Ti4RuCo4Ni (space group P4/mmm), -1.5% biaxial strain in the (001) plane by r²SCAN => average volume per atom 12 Å³/atom
HfWO$_{4}$ (space group No. 12) by HSE06 (remark: doubtful: a missing or small moment may come from starting with too little spin, or none) => calculated bandgap energy 0.5 eV
chalcopyrite copper gallium sulfide, -3% uniaxial strain along [110], other dimensions held by PBEsol (remark: doubtful: two programs disagree under PBEsol) => strain-induced change in total energy 8.202 meV per atom
CsCrTe$_{2}$ (space group No. 160), -0.5% biaxial strain in the (0001) plane by PBEsol => reciprocal of the direction-averaged inverse hole effective mass 0.512 m_0, max. atomic spin moment m$_{s}$ 3.066 μ_B, magnetocrystalline anisotropy K per atom (K > 0 for an easy axis) 0.073 meV per atom, magneto-crystalline anisotropy energy (MAE) per volume (positive values favour an easy axis) 0.381 MJ/m³, orbital magnetic moment μ$_{L}$ of the most magnetic species 0.038 μ_B, strain-induced change in total energy 0.379 meV per atom